DFT results

1. In-Zn-O in the amorphous phase (In:Zn at. ratio 1:3), Zn atom (bonded to 4 O; 2.53 Å from the defect) at an O vacancy with one H 3.2 Å away (charge -1; as H on metal; the missing O was bonded to 4 Zn; the metals nearest to the vacant site are Zn at 1.5 Å, Zn at 1.6 Å, Zn at 2.0 Å, Zn at 2.7 Å and Zn at 3.2 Å): r2SCAN meta-GGA (remark: such values missed their lab check; a learned potential made the glass; it may ionize in a larger cell; metals trap two of the electrons, and in HSE06 such forms are almost never as stable as charge +1) quadrupole coupling C_Q of ⁶⁷Zn 20.0 MHz, field-gradient asymmetry η 0.61
2. In-Zn-O in the amorphous phase (In:Zn at. ratio 1:5), Zn atom (bonded to 4 O; 3.07 Å from the defect) at an O vacancy (charge 0; the missing O was bonded to 1 In and 3 Zn; nearest metals In at 2.1 Å, Zn at 2.2 Å, Zn at 2.5 Å, Zn at 2.7 Å and Zn at 3.1 Å): r2SCAN meta-GGA (remark: such values missed their lab check; a learned potential made the glass; it may ionize in a larger cell) quadrupole coupling C_Q of ⁶⁷Zn 28.1 MHz, field-gradient asymmetry η 0.64